Simulation summary

* PtPd2Ag6 in C2/m, (100)-oriented surface, thickness t = 16.9 Å: HSE06 work function Φ 4.22 eV
* VMoNbS6 in Cm, freestanding sheet, number of layers: 2: LDA (remark: doubtful) work function Φ 6.13 eV
* IrAlO4 in Cmmm, (100)-oriented surface, thickness t = 12.4 Å: HSE06 work function Φ 7.90 eV
* aluminum (Al) in R-3m, (0001)-oriented surface, thickness t = 14.0 Å: vdW-DF-cx work function Φ 3.88 eV [experimental value: Al (Fm-3m): work function = 4.1 eV (metal in Al-SiO2-Si contact)]